Computed values

According to r2SCAN0, Ir2SbAsSe2 (P21) has a calculated band gap of 2.56 eV.

At the CAM-B3LYP level, Na4H2O2BrCl (Pm, no. 6) (under uniaxial strain of -1% in the [010] direction) shows a calculated band gap of 7.68 eV.

At the HSE12 level, KLiTlSb (R3m) shows a calculated band gap of 0.71 eV.

According to DFT-r2SCAN, BaSrPdAg (Amm2) (-1% biaxial strain in the (001) plane) has a calculated band gap of 0.00 eV.